## PtIrBr<sub>7</sub> in C2/m
r²SCAN+rVV10 results
net spin moment: 0.00 μB/atom

## CdOI2 in P-3
r²SCAN+rVV10 results
net spin moment: 0.00 μB/atom

## CaZn<sub>3</sub>O<sub>4</sub> in Cm
r2SCAN meta-GGA results
net spin moment: 0.00 μB/atom

## Ag<sub>2</sub>MgO<sub>2</sub> in P2<sub>1</sub>2<sub>1</sub>2
r2SCAN meta-GGA results
net spin moment: 0.00 μB/atom

## YScV<sub>2</sub>Ge<sub>2</sub> in I4mm
r2SCAN meta-GGA results
net spin moment: 0.00 μB/atom

## TaRh<sub>6</sub>Sb in Fm-3m
r2SCAN meta-GGA results
net spin moment: 0.00 μB/atom

## Mg<sub>7</sub>Cd<sub>2</sub>Fe<sub>21</sub>O<sub>39</sub>N in Cm
r2SCAN meta-GGA results
net spin moment: 1.07 μB/atom

## Ru<sub>2</sub>VO<sub>4</sub>F<sub>2</sub> in Pbcn
r²SCAN+U results
remark: the magnetic order is undecided
net spin moment: 0.00 μB/atom

## Li<sub>2</sub>RuNbO<sub>6</sub> in Pc
r2SCAN meta-GGA results
net spin moment: 0.00 μB/atom

## YBiIrO<sub>5</sub> in P-4m2
r²SCAN+rVV10 results
net spin moment: 0.00 μB/atom

## TaV<sub>2</sub>C<sub>2</sub> in C2
r2SCAN meta-GGA results
net spin moment: 0.00 μB/atom

## GaB in Fmmm
r2SCAN meta-GGA results
net spin moment: 0.00 μB/atom